At the SevenNet-0 (machine-learned potential) level, Al2 Cu1 Ti2 [#160] (remark: without LO-TO splitting) shows a top optical phonon of 287 cm-1.